First-principles data

[r2SCAN] Si (elemental silicon) (Fd-3m, #227), substitutional Be on the Si site at the 30° Shockley partial dislocation, Burgers vector 1/6⟨112⟩, line along ⟨110⟩, glide plane (111), core structure: glide set, with its core atoms paired along the line, one defect per 15.4 Å of line: distance from Be to its nearest atom (in the bulk, charge -2) = 2.21 Å, Löwdin charge of Be (in the bulk, charge -2) = 1.36 e